First-principles data

Task: estimate the r²SCAN result for the tetragonal HfZrAuAg(110) surface [P4mm, no. 99] (d_slab = 7.3 Å).
Answer: average nearest-neighbor distance ⟨d_NN⟩ 2.811 angstrom, film thickness (nucleus to nucleus) 5.102 angstrom and shortest interatomic distance d_min 2.701 angstrom

Task: estimate the r²SCAN result for the tetragonal Hf₂PdAu₃(110) surface [P4mm, no. 99] (d_slab = 7.4 Å).
Answer: average nearest-neighbor distance ⟨d_NN⟩ 2.799 angstrom, film thickness (nucleus to nucleus) 5.063 angstrom and shortest interatomic distance d_min 2.695 angstrom

Task: estimate the r²SCAN result for the orthorhombic ScPdAg(001) surface [Cmcm, no. 63] (d_slab = 10.7 Å).
Answer: average nearest-neighbor distance ⟨d_NN⟩ 2.766 angstrom, film thickness (nucleus to nucleus) 8.774 angstrom and shortest interatomic distance d_min 2.709 angstrom

Task: estimate the r²SCAN result for the tetragonal MgHg₄Se₅(100) surface [I-4m2, no. 119] (d_slab = 8.7 Å).
Answer: average nearest-neighbor distance ⟨d_NN⟩ 2.582 angstrom, film thickness (nucleus to nucleus) 7.119 angstrom and shortest interatomic distance d_min 2.522 angstrom

Q: What does r²SCAN give for the rhombohedral GaGeSb(10-11) surface [R-3m, no. 166] (d_slab = 14.5 Å)?
A: The average nearest-neighbor distance ⟨d_NN⟩ is 2.531 angstrom, the film thickness (nucleus to nucleus) is 13.44 angstrom and the shortest interatomic distance d_min is 2.450 angstrom.

Q: What does r²SCAN give for the hexagonal TaCu₂(11-20) surface [P6/mmm, no. 191] (d_slab = 6.3 Å)?
A: The average nearest-neighbor distance ⟨d_NN⟩ is 2.506 angstrom, the film thickness (nucleus to nucleus) is 4.317 angstrom and the shortest interatomic distance d_min is 2.457 angstrom.

Task: estimate the r²SCAN result for the hexagonal Sc₃Au₂CuZn₃(10-10) surface [P-62m, no. 189] (d_slab = 18.2 Å).
Answer: average nearest-neighbor distance ⟨d_NN⟩ 2.632 angstrom, film thickness (nucleus to nucleus) 16.61 angstrom and shortest interatomic distance d_min 2.484 angstrom

Task: estimate the r²SCAN result for the tetragonal Ni₄Al(001) surface [I4/m, no. 87] (d_slab = 7.1 Å).
Answer: average nearest-neighbor distance ⟨d_NN⟩ 2.427 angstrom, film thickness (nucleus to nucleus) 5.360 angstrom and shortest interatomic distance d_min 2.417 angstrom

Q: What does PBEsol give for the trigonal Fe₅Ge(11-20) surface [P-3m1, no. 164] (d_slab = 8.0 Å)?
A: The average nearest-neighbor distance ⟨d_NN⟩ is 2.395 angstrom, the film thickness (nucleus to nucleus) is 6.354 angstrom and the shortest interatomic distance d_min is 2.374 angstrom.

Task: estimate the r²SCAN result for the tetragonal BaAlSiF(100) surface [P4/nmm, no. 129] (d_slab = 4.2 Å).
Answer: average nearest-neighbor distance ⟨d_NN⟩ 2.490 angstrom, film thickness (nucleus to nucleus) 2.486 angstrom and shortest interatomic distance d_min 2.467 angstrom

Task: estimate the r²SCAN result for the orthorhombic NiPS(110) surface [Pca2₁, no. 29] (d_slab = 7.7 Å).
Answer: average nearest-neighbor distance ⟨d_NN⟩ 2.142 angstrom, film thickness (nucleus to nucleus) 7.689 angstrom and shortest interatomic distance d_min 2.085 angstrom

Task: estimate the r²SCAN result for the tetragonal Ti₃Zn₂Ga(110) surface [P4/mmm, no. 123] (d_slab = 7.9 Å).
Answer: average nearest-neighbor distance ⟨d_NN⟩ 2.711 angstrom, film thickness (nucleus to nucleus) 6.196 angstrom and shortest interatomic distance d_min 2.691 angstrom

Task: estimate the HSE06 result for the rhombohedral ZnInAsSe(11-20) surface [R3m, no. 160] (d_slab = 12.5 Å).
Answer: average nearest-neighbor distance ⟨d_NN⟩ 2.493 angstrom, film thickness (nucleus to nucleus) 11.33 angstrom and shortest interatomic distance d_min 2.436 angstrom

Task: estimate the r²SCAN result for the cubic TiNbVSn(110) surface [F-43m, no. 216] (d_slab = 9.1 Å) (remark: doubtful).
Answer: average nearest-neighbor distance ⟨d_NN⟩ 2.750 angstrom, film thickness (nucleus to nucleus) 7.214 angstrom and shortest interatomic distance d_min 2.712 angstrom

Q: What does r²SCAN give for the tetragonal Hf₂Nb₂Zn(110) surface [I4/mmm, no. 139] (d_slab = 9.4 Å)?
A: The average nearest-neighbor distance ⟨d_NN⟩ is 2.806 angstrom, the film thickness (nucleus to nucleus) is 7.188 angstrom and the shortest interatomic distance d_min is 2.702 angstrom.

Q: What does r²SCAN give for the (11-20) surface of Sc3HfC2Sb2 [P3m1] (6.7 Å film)?
A: The average nearest-neighbor distance ⟨d_NN⟩ is 2.329 angstrom, the film thickness (nucleus to nucleus) is 5.790 angstrom and the shortest interatomic distance d_min is 2.118 angstrom.

Q: What does r²SCAN give for the orthorhombic VNbO₄(010) surface [Pbcn, no. 60] (d_slab = 11.5 Å)?
A: The average nearest-neighbor distance ⟨d_NN⟩ is 1.892 angstrom, the film thickness (nucleus to nucleus) is 10.39 angstrom and the shortest interatomic distance d_min is 1.849 angstrom.

Task: estimate the HSE06 result for the (100) surface of MgHgTe2 [Pmn21] (6.9 Å film).
Answer: average nearest-neighbor distance ⟨d_NN⟩ 2.760 angstrom, film thickness (nucleus to nucleus) 5.049 angstrom and shortest interatomic distance d_min 2.734 angstrom

Q: What does r²SCAN give for the (110) surface of HfTiAg2 [P4mm] (4.7 Å film)?
A: The average nearest-neighbor distance ⟨d_NN⟩ is 2.727 angstrom, the film thickness (nucleus to nucleus) is 2.845 angstrom and the shortest interatomic distance d_min is 2.697 angstrom.

Q: What does r²SCAN give for the monoclinic MoRu₂(110) surface [C2/m, no. 12] (d_slab = 5.2 Å)?
A: The average nearest-neighbor distance ⟨d_NN⟩ is 2.456 angstrom, the film thickness (nucleus to nucleus) is 4.095 angstrom and the shortest interatomic distance d_min is 2.379 angstrom.

Q: What does r²SCAN give for the monoclinic Y₂Al₃Si₂(100) surface [C2/m, no. 12] (d_slab = 9.9 Å)?
A: The average nearest-neighbor distance ⟨d_NN⟩ is 2.664 angstrom, the film thickness (nucleus to nucleus) is 8.424 angstrom and the shortest interatomic distance d_min is 2.417 angstrom.

Q: What does HSE06 give for the tetragonal LaInOSe₂(100) surface [P4/nmm, no. 129] (d_slab = 6.1 Å)?
A: The average nearest-neighbor distance ⟨d_NN⟩ is 2.438 angstrom, the film thickness (nucleus to nucleus) is 4.566 angstrom and the shortest interatomic distance d_min is 2.236 angstrom.

Q: What does PBEsol give for a (110) slab of orthorhombic strontium tungsten oxide (SrWO₄) [Cmc2₁, no. 36] (d_slab = 3.7 Å)?
A: The average nearest-neighbor distance ⟨d_NN⟩ is 1.889 angstrom, the film thickness (nucleus to nucleus) is 2.737 angstrom and the shortest interatomic distance d_min is 1.768 angstrom.

Task: estimate the PBEsol result for the post-perovskite calcium iridate(110) surface (d_slab = 6.0 Å).
Answer: average nearest-neighbor distance ⟨d_NN⟩ 1.966 angstrom, film thickness (nucleus to nucleus) 5.262 angstrom and shortest interatomic distance d_min 1.826 angstrom